We ran PBEsol on HSE06 geometries on a gallium vacancy defect (VGa) in wurtzite GaN (charge 0, spin 3/2, about C3v symmetry, nucleus: Ga with 4 N at 1.92 to 1.96 Å, 1.92 Å from the atom with the most spin, mean of 6 alike) and found that its quadrupole coupling eQVzz/h of ⁶⁹Ga is 8.87 MHz and its net spin on the atom (in its Voronoi cell) is 0.000 electrons.